We ran PET-OMat-S (machine-learned potential) on a (100) slab of HfMn2P2 (hafnium manganese phosphide) (I4/mmm) (t_film = 7.6 Å) and found that its γ_surf is 2.12 J/m2.

When the (0001) surface of Rh2Pt (P-3m1) (13.2 Å film) is calculated with HSE (remark: doubtful: it includes the strain energy of another functional's geometry), the γ_surf is 2.54 J/m2.